{"formula": "Ti3S2SeTe3", "sg": "R3, No. 146", "xc": "r2SCAN+D3(BJ)", "reflectivity R(λ = 589 nm) [%]": 35.58, "refractive index at a wavelength of 589 nm": 2.976, "extinction coefficient at 589 nm": 1.634, "refractive index at a wavelength of 193 nm": 1.350, "extinction coefficient at 193 nm": 1.435}
{"formula": "InFeHf2", "sg": "P4/mmm, No. 123", "xc": "DFT (PBEsol)", "reflectivity R(λ = 589 nm) [%]": 56.18, "refractive index at a wavelength of 589 nm": 3.949, "extinction coefficient at 589 nm": 3.400, "refractive index at a wavelength of 193 nm": 1.145}
{"formula": "Cu3Pt", "sg": "Pmm2, No. 25", "case": "uniaxial strain ∥ [010]: -1%", "xc": "r2SCAN meta-GGA", "reflectivity R(λ = 589 nm) [%]": 62.16, "refractive index at a wavelength of 589 nm": 2.487, "extinction coefficient at 589 nm": 3.759, "refractive index at a wavelength of 193 nm": 1.309, "extinction coefficient at 193 nm": 1.677}
{"formula": "Al2NiSc", "sg": "Cmcm, No. 63", "xc": "DFT (PBEsol)", "reflectivity R(λ = 589 nm) [%]": 56.60, "refractive index at a wavelength of 589 nm": 2.865, "extinction coefficient at 589 nm": 3.386, "refractive index at a wavelength of 193 nm": 1.210, "extinction coefficient at 193 nm": 2.417}
{"formula": "Ag2AuTe2", "sg": "C2/m, No. 12", "xc": "mBEEF", "reflectivity R(λ = 589 nm) [%]": 55.40, "refractive index at a wavelength of 589 nm": 2.827, "extinction coefficient at 589 nm": 3.272, "refractive index at a wavelength of 193 nm": 1.237, "extinction coefficient at 193 nm": 1.788}
{"formula": "β-PbO2", "sg": "P42/mnm", "observed": "refractive index = 2.3 (at 589 nm)", "xc": "DFT (PBEsol)", "reflectivity R(λ = 589 nm) [%]": 20.90, "refractive index at a wavelength of 589 nm": 2.489, "extinction coefficient at 589 nm": 0.644, "refractive index at a wavelength of 193 nm": 2.095, "extinction coefficient at 193 nm": 0.817}
{"formula": "Ga2Co4VMg", "sg": "P4/mmm, No. 123", "xc": "r2SCAN meta-GGA", "reflectivity R(λ = 589 nm) [%]": 56.40, "refractive index at a wavelength of 589 nm": 4.361, "extinction coefficient at 589 nm": 3.356, "refractive index at a wavelength of 193 nm": 1.628, "extinction coefficient at 193 nm": 2.001}
{"formula": "2H-WTe2", "case": "uniaxial strain ∥ [11-20]: +1.5%", "xc": "rev-vdW-DF2", "reflectivity R(λ = 589 nm) [%]": 47.19, "refractive index at a wavelength of 589 nm": 4.711, "extinction coefficient at 589 nm": 1.752, "refractive index at a wavelength of 193 nm": 1.638, "extinction coefficient at 193 nm": 2.068}
{"formula": "Ag4Mg2Ca", "sg": "I4/mmm, No. 139", "case": "cell parameters taken from BaMg2Ag4", "xc": "WC", "reflectivity R(λ = 589 nm) [%]": 80.83, "refractive index at a wavelength of 589 nm": 0.894, "extinction coefficient at 589 nm": 3.882, "refractive index at a wavelength of 193 nm": 0.683, "extinction coefficient at 193 nm": 1.283}
{"formula": "HfCdN2", "sg": "I4_1/amd, No. 141", "case": "cell parameters taken from ZnHfN2", "xc": "HSE06+BSE", "reflectivity R(λ = 589 nm) [%]": 25.57, "refractive index at a wavelength of 589 nm": 3.046}
{"formula": "Al6NbTi", "sg": "Cmme, No. 67", "case": "under an applied pressure of 4 GPa", "xc": "DFT (PBEsol)", "reflectivity R(λ = 589 nm) [%]": 50.86, "refractive index at a wavelength of 589 nm": 4.437, "extinction coefficient at 589 nm": 2.561, "refractive index at a wavelength of 193 nm": 1.036, "extinction coefficient at 193 nm": 3.247}
{"formula": "LaTeO", "sg": "Cmce, No. 64", "xc": "r2SCAN meta-GGA", "reflectivity R(λ = 589 nm) [%]": 37.11, "refractive index at a wavelength of 193 nm": 1.953, "extinction coefficient at 193 nm": 1.738}